r²SCAN+rVV10 run on C10H17NO3 in P21 finished: electron band mass = 1.10 m_e
r²SCAN+rVV10 run on Ba₄InI₂Br in P2/m finished: first-neighbor distance r(Ba–In) = 3.36 Å, first-neighbor distance r(Ba–Br) = 3.40 Å, first-neighbor distance r(Ba–I) = 3.58 Å
r²SCAN+rVV10 run on Sn₂Te₃ in Pnma finished: V/N = 34 Å3/atom
r²SCAN+rVV10 run on rocksalt HoSb finished: average volume of holmium atoms by Bader partitioning = 17.6 Å³, average volume of antimony atoms by Bader partitioning = 40.0 Å³